[HSE06] near-interface C dangling bond (three C–Si back bonds) in Al2O3/4H-SiC(0001) after Cl addition, 1.1 Å into the 4H-SiC from interface 2, the C face, (000-1), of 4H-SiC against Al2O3 (remark: one site in one model; the passivant doesn't stay bonded at the defect; the defect moves or rebonds away from this site; its depth differs with its charge; this method missed its lab check): isotropic C-13 HFC of the atom with the most spin, q = -1 = 92.9 MHz
[HSE06] interstitial C near the interface of SiO2 on 4H-SiC(1-100), 0.9 Å into the 4H-SiC from interface 1, bonded to 3 C at charge +2, bonded to 3 C + 1 Si at charge -2 (remark: one site in one model; the defect moves or rebonds away from this site; this method missed its lab check): isotropic C-13 HFC of the atom with the most spin, q = -1 = 64.6 MHz